Simulation summary

According to DFT-r2SCAN, monoclinic Sr8Ag2Ge (Cm) has a mean Bader charge (Sr) of 0.95 e, a mean Bader charge (Ag) of -2.48 e and a mean Bader charge (Ge) of -2.64 e.